DFT results

RPBE ΔSCF on r2SCAN+rVV10 geometries gives a surface Ru atom (bonded to 9 Ru, and to N and Al of the adsorbate; 0.1 Å above the adsorbate-free surface's top heavy atom; one of 3 alike) beside intact adsorbed Al(NMe2)3 on adsorbate-free Ru(0001) (areal coverage of 0.99 per square nanometer) (remark: its lab check passed, but had no case like this) a Ru 3d5/2 BE (vs. E$_F$, one-point calibration to experiment) of 279.79 eV and a Ru 3d5/2 binding energy shift relative to the substrate peak of -0.21 eV.
PBEsol ΔSCF on r2SCAN+rVV10 geometries gives a surface Ru atom (bonded to 6 Al and 4 Ru, and to Cl of the adsorbate; level with the adsorbate-free surface's top heavy atom; one of 3 alike) beside reacted SiCl4 (split into Cl2Si (on Ru) and 2 × Cl (on Al and Ru)) on pristine RuAl (110) facet (areal coverage of 1.00 per square nanometer) (remark: its lab check passed, but had no case like this; its calibration, in a metal, may not carry over; other products may be lower) a Ru 3d5/2 BE (vs. E$_F$, one-point calibration to experiment) of 278.66 eV.